Simulation summary

hybrid DFT (HSE06) gives a substitutional Fe impurity at the Ba site (Fe(Ba)) in tetragonal perovskite barium titanium oxide (remark: the perfect host is probably unstable at 0 K; this charge state isn't settled) a distance from the Fe atom to its nearest neighbour, O (charge -2) of 2.02 Å and a displacement of the Fe atom from the lattice site (charge -2) of 1.16 Å.